| Compound | Symmetry | Case | Method | Remark | Result |
|---|---|---|---|---|---|
| α-quartz SiO2 | P3221, #154 | O–Zr complex (O_i–Zr_Si), total magnetization (μB): 0 for q = 0, 1 for q = -1 | DD-r²SCAN | - | transition level above valence band (0/-1) 5.29 eV; transition level below conduction band (0/-1) 5.29 eV |
| ordered In0.25Al0.75P | P-43m, #215 | Li on the In site (LiIn), ordered alloy | DD-RSH-CAM | - | transition level above valence band (0/-1) 0.56 eV; transition level below conduction band (0/-1) 1.99 eV; transition level above valence band (-1/-2) 0.98 eV; transition level below conduction band (-1/-2) 1.56 eV |
| 4H-SiC | P63mc, #186 | vacancy–Mg complex (VSi–MgSi), kk configuration on Si sites, total magnetic moment 1 μ_B for q = -1 and 2 μ_B for q = -2, metastable configuration for q = -2 | HISS | the same atoms are lower as another defect; may be a broken-symmetry spin state; the spin is unsure; the pair isn't bound at some charges; this method missed its lab check | transition level above valence band (-1/-2) 2.11 eV; transition level below conduction band (-1/-2) 1.57 eV |
| B-Ta2O5 | - | Zr on the Ta site (ZrTa) | hybrid DFT (HSE06) | less sure for a partly filled d or f shell; the host's gap is unsure | transition level above valence band (+1/-1) 0.94 eV; transition level below conduction band (+1/-1) 3.81 eV |
| CH on Se's site in free-standing monolayer PdSe2 (pentagonal) | - | - | r²SCAN+rVV10 | such values missed their lab check | transition level above valence band (+1/0) -0.21 eV; transition level below conduction band (+1/0) 1.82 eV; transition level relative to the vacuum level (+1/0) -5.82 eV; transition level above valence band (0/-1) 0.64 eV; transition level below conduction band (0/-1) 0.97 eV; transition level relative to the vacuum level (0/-1) -4.97 eV |
| Si2CN4 | Aea2 | Pb on C's site | DD-RSH-CAM | spin-orbit coupling matters here, and is left out; a charge may not be stable; the carriers may be the host's own | transition level above valence band (-2/-3) 6.79 eV; transition level below conduction band (-2/-3) 0.67 eV |
| tetragonal BaTiO3 | P4mm | interstitial Pt | r²SCAN with HSE06 band edges | the perfect host is probably unstable at 0 K; a lower state may be missing; spin-orbit coupling matters here, and is left out; less sure for a partly filled d or f shell; a charge may not be stable; the host's gap is unsure | transition level above valence band (+4/+3) 0.42 eV; transition level below conduction band (+4/+3) 2.89 eV; transition level above valence band (+3/+2) 0.64 eV; transition level below conduction band (+3/+2) 2.67 eV |
| wurtzite ZnO | - | Se on the O site (SeO), total magnetization (μB): 0 for q = +2, 1 for q = +1 | DD-r²SCAN | - | transition level above valence band (+2/+1) 0.58 eV; transition level below conduction band (+2/+1) 2.77 eV |
| diamond (C) | - | H–Sn complex (H_i–Sn_C), total magnetization (μB): 0 for q = +1, 1 for q = 0 | hybrid DFT (HSE06) | the pair isn't bound at some charges | transition level above valence band (+1/0) 2.85 eV; transition level below conduction band (+1/0) 2.45 eV |
| ordered Hf0.5Zr0.5O2 | Pc, #7 | vacancy–Ga complex (VO–GaHf), 2Hf+1Zr-coordinated O site (mean 2.11 Å), net spin polarization 1 μB in the 0 charge state and 0 μB in the -1 charge state | DD-r²SCAN | one charge is never the lowest (negative U) | transition level above valence band (0/-1) 3.79 eV; transition level below conduction band (0/-1) 2.54 eV |
| beta-Si3N4 | - | C–C complex (CSi–CSi), total magnetic moment 0 μB for q = 0 and 1 μB for q = -1, metastable configuration at q = 0 | hybrid DFT (HSE06) | one charge is never the lowest (negative U); the pair isn't bound at some charges | transition level above valence band (0/-1) 2.95 eV; transition level below conduction band (0/-1) 2.82 eV |
| added Ti atom in a-Al2O3 | - | averaged over the lowest-energy site in each cell | HSE06 on r²SCAN geometries | not checked against measurements; a learned potential made the glass | transition level above valence band (+4/+3) 1.76 eV; transition level above valence band (+3/+2) 3.60 eV |
| zinc-blende ZnS | F-43m | interstitial Si | DD-RSH-CAM | a lower state may be missing; the guest may have taken a host atom's site; this method missed its lab check | transition level above valence band (+2/0) 2.52 eV; transition level below conduction band (+2/0) 1.58 eV |
| hexagonal La2O3 | - | Cr on the La site (CrLa), total magnetization (μB): 3 for q = 0, 4 for q = -1 | DD-r²SCAN | - | transition level above valence band (0/-1) 3.45 eV; transition level below conduction band (0/-1) 2.58 eV |
| F on Sb's site in free-standing monolayer antimonene (buckled honeycomb) | - | - | r²SCAN+rVV10 + spin-orbit coupling | the same atoms are lower as another defect; such values missed their lab check | transition level above valence band (+1/0) -0.67 eV; transition level below conduction band (+1/0) 1.90 eV; transition level relative to the vacuum level (+1/0) -5.47 eV; transition level above valence band (0/-1) 1.08 eV; transition level below conduction band (0/-1) 0.15 eV; transition level relative to the vacuum level (0/-1) -3.72 eV |
| alpha-As2Te3 | C2/m, #12 | Ca on the As site (CaAs), Wyckoff letter i, multiplicity 4, bonded to 3 Te, mean bond length 2.67 Å | r²SCAN+rVV10 with HSE06 band edges | spin-orbit coupling matters here, and is left out; a charge may not be stable; this method missed its lab check | transition level above valence band (+1/-1) 0.04 eV; transition level below conduction band (+1/-1) 0.72 eV |